PET-OMat-S (machine-learned potential) predicts that CuAu2SbSe4 [I-4] (remark: doubtful: the cell and its end members may not have kept one structure) has a ΔE_mix vs. I-42m Cu3SbSe4 and I-42m Au3SbSe4 of 4.540 meV per atom.